First-principles data

According to HSE06, Fr2Tl3I5 (C2/m) has a lattice parameter a of 18.71 Å, a length of lattice vector b of 5.215 Å, a length of lattice vector c of 13.36 Å, a theoretical density of 5.332 g/cm³, an average nearest-neighbor distance ⟨dNN⟩ of 3.573 Å and a lattice parameter β (conventional cell) of 126.0 deg.
According to PBEsol, LaYO3 (R-3) has a lattice parameter a of 5.953 Å and a length of lattice vector c of 15.32 Å.